He–Be pair (neutral atoms, isolated), lowest state found, referenced to the free atoms by scalar-relativistic CCSD(T) (remark: not checked against measurements) → interaction energy (0.05 Å apart) 1801.8 eV, interaction energy (0.07 Å apart) 1173.6 eV, interaction energy (0.1 Å apart) 724.4 eV, interaction energy (0.125 Å apart) 527.8 eV, interaction energy (0.15 Å apart) 404.0 eV, interaction energy (0.2 Å apart) 260.7 eV
Xe–W pair (neutral atoms, isolated), lowest state found, referenced to the free atoms by scalar-relativistic PBE0 (remark: not checked against measurements; lacks spin-orbit coupling, which matters here) → interaction energy (2 Å apart) 6.478 eV, interaction energy (2.2 Å apart) 3.161 eV, interaction energy (2.4 Å apart) 1.466 eV, interaction energy (2.6 Å apart) 0.648 eV, interaction energy (2.8 Å apart) 0.279 eV, interaction energy (3 Å apart) 0.112 eV
Si–Cr pair (neutral atoms, isolated), lowest state found, referenced to the free atoms by scalar-relativistic CCSD(T) (remark: not checked against measurements) → interaction energy (0.15 Å apart) 11460.0 eV, interaction energy (0.2 Å apart) 6552.8 eV, interaction energy (0.25 Å apart) 4172.1 eV, interaction energy (0.3 Å apart) 2807.0 eV, interaction energy (0.35 Å apart) 1900.6 eV, interaction energy (0.4 Å apart) 1326.6 eV
Ag–Tl pair (neutral atoms, isolated), lowest state found, referenced to the free atoms by scalar-relativistic Hartree-Fock (remark: not checked against measurements; lacks spin-orbit coupling, which matters here) → interaction energy (2 Å apart) 4.783 eV, interaction energy (2.2 Å apart) 1.731 eV, interaction energy (2.4 Å apart) 0.366 eV
In–Cs pair (neutral atoms, isolated), lowest state found, referenced to the free atoms by scalar-relativistic PBE0 (remark: not checked against measurements) → interaction energy (0.35 Å apart) 9698.9 eV, interaction energy (0.4 Å apart) 6789.3 eV, interaction energy (0.45 Å apart) 4901.8 eV, interaction energy (0.5 Å apart) 3621.2 eV, interaction energy (0.6 Å apart) 2034.7 eV, interaction energy (0.7 Å apart) 1201.0 eV
Mo–Hg pair (neutral atoms, isolated), lowest state found, referenced to the free atoms by scalar-relativistic Hartree-Fock (remark: not checked against measurements) → interaction energy (0.4 Å apart) 7702.5 eV, interaction energy (0.45 Å apart) 5370.6 eV, interaction energy (0.5 Å apart) 3830.4 eV, interaction energy (0.6 Å apart) 2104.8 eV, interaction energy (0.7 Å apart) 1229.3 eV, interaction energy (0.8 Å apart) 731.2 eV
Fe–Ge pair (neutral atoms, isolated), lowest state found, referenced to the free atoms by scalar-relativistic MP2 (remark: not checked against measurements) → interaction energy (1 Å apart) 96.82 eV, interaction energy (1.3 Å apart) 20.98 eV, interaction energy (1.8 Å apart) 1.077 eV, interaction energy (2 Å apart) -0.403 eV
Mg–Si pair (neutral atoms, isolated), lowest state found, referenced to the free atoms by scalar-relativistic PBE0 (remark: not checked against measurements) → interaction energy (1.4 Å apart) 12.76 eV, interaction energy (1.5 Å apart) 9.232 eV, interaction energy (1.6 Å apart) 6.305 eV, interaction energy (1.8 Å apart) 2.379 eV, interaction energy (2 Å apart) 0.275 eV, interaction energy (2.2 Å apart) -0.721 eV
C–P pair (neutral atoms, isolated), lowest state found, referenced to the free atoms by scalar-relativistic ωB97M-V (remark: not checked against measurements) → interaction energy (1.3 Å apart) -2.738 eV, interaction energy (1.4 Å apart) -4.602 eV
Cr–Cu pair (neutral atoms, isolated), lowest state found, referenced to the free atoms by scalar-relativistic CCSD(T) (remark: not checked against measurements) → interaction energy (0.25 Å apart) 7560.4 eV, interaction energy (0.3 Å apart) 4878.4 eV, interaction energy (0.35 Å apart) 3325.7 eV, interaction energy (0.4 Å apart) 2366.6 eV, interaction energy (0.45 Å apart) 1646.4 eV, interaction energy (0.5 Å apart) 1150.5 eV
Ca–I pair (neutral atoms, isolated), lowest state found, referenced to the free atoms by scalar-relativistic ωB97M-V (remark: not checked against measurements) → interaction energy (2 Å apart) 3.328 eV, interaction energy (2.2 Å apart) -0.232 eV, interaction energy (2.4 Å apart) -2.000 eV
Co–Bi pair (neutral atoms, isolated), lowest state found, referenced to the free atoms by scalar-relativistic r2SCAN (remark: not checked against measurements; r2SCAN's free Co atom has a configuration that isn't the lowest in CCSD(T); lacks spin-orbit coupling, which matters here) → interaction energy (1.6 Å apart) 12.67 eV, interaction energy (1.8 Å apart) 3.677 eV, interaction energy (2 Å apart) -0.035 eV, interaction energy (2.2 Å apart) -1.425 eV
Fe–Rh pair (neutral atoms, isolated), lowest state found, referenced to the free atoms by scalar-relativistic Hartree-Fock (remark: not checked against measurements) → interaction energy (0.25 Å apart) 11838.2 eV, interaction energy (0.3 Å apart) 7587.3 eV, interaction energy (0.35 Å apart) 5094.3 eV, interaction energy (0.4 Å apart) 3541.5 eV, interaction energy (0.45 Å apart) 2529.9 eV, interaction energy (0.5 Å apart) 1858.9 eV
Al–Mn pair (neutral atoms, isolated), lowest state found, referenced to the free atoms by scalar-relativistic LDA (remark: not checked against measurements) → interaction energy (1 Å apart) 57.97 eV, interaction energy (1.1 Å apart) 35.86 eV, interaction energy (1.2 Å apart) 22.75 eV, interaction energy (1.3 Å apart) 14.34 eV, interaction energy (1.4 Å apart) 8.887 eV, interaction energy (1.5 Å apart) 5.289 eV
Nb–Hg pair (neutral atoms, isolated), lowest state found, referenced to the free atoms by scalar-relativistic Hartree-Fock (remark: not checked against measurements) → interaction energy (1.4 Å apart) 52.66 eV, interaction energy (1.5 Å apart) 36.60 eV, interaction energy (1.6 Å apart) 25.74 eV, interaction energy (1.8 Å apart) 12.91 eV, interaction energy (2 Å apart) 6.469 eV, interaction energy (2.2 Å apart) 3.199 eV
Rb–Re pair (neutral atoms, isolated), lowest state found, referenced to the free atoms by scalar-relativistic CCSD(T) (remark: not checked against measurements; lacks spin-orbit coupling, which matters here) → interaction energy (1.1 Å apart) 146.8 eV, interaction energy (1.2 Å apart) 95.36 eV, interaction energy (1.3 Å apart) 62.93 eV, interaction energy (1.4 Å apart) 42.09 eV, interaction energy (1.5 Å apart) 28.25 eV, interaction energy (1.6 Å apart) 18.90 eV